Calculated properties

| Formula | Space group | Functional | Result |
|---|---|---|---|
| RhNi3Si4 | Pm, no. 6 | r2SCAN | nearest-neighbour bond length d(Ni–Si) 2.27 Å; nearest-neighbour bond length d(Rh–Si) 2.33 Å |
| Cr2Hg6O9 | P212121, no. 19 | r²SCAN+U | nearest-neighbour bond length d(Cr–O) 1.62 Å; nearest-neighbour bond length d(Hg–O) 2.11 Å |
| RbK3(SeO4)2 | P-3m1 | r2SCAN | nearest-neighbour bond length d(Se–O) 1.63 Å; nearest-neighbour bond length d(K–O) 2.49 Å; nearest-neighbour bond length d(Rb–O) 2.73 Å |
| Cd3B2O6 | P-1, no. 2 | r2SCAN | nearest-neighbour bond length d(B–O) 1.36 Å; nearest-neighbour bond length d(Cd–O) 2.16 Å |
| YCl3·6H2O | P2/c, no. 13 | r²SCAN+rVV10 | nearest-neighbour bond length d(O–H) 0.97 Å; nearest-neighbour bond length d(H–Cl) 2.12 Å; nearest-neighbour bond length d(Y–O) 2.33 Å |
| Mn4Rh5Zn | P4/mmm | r2SCAN | nearest-neighbour bond length d(Rh–Zn) 2.60 Å; nearest-neighbour bond length d(Mn–Rh) 2.61 Å |
| PdRhRuTa | Pmmm, no. 47 | r2SCAN | nearest-neighbour bond length d(Rh–Pd) 2.71 Å; nearest-neighbour bond length d(Ta–Ru) 2.71 Å |
| K4SiO4 | P21/c, no. 14 | r2SCAN | nearest-neighbour bond length d(Si–O) 1.64 Å; nearest-neighbour bond length d(K–O) 2.56 Å |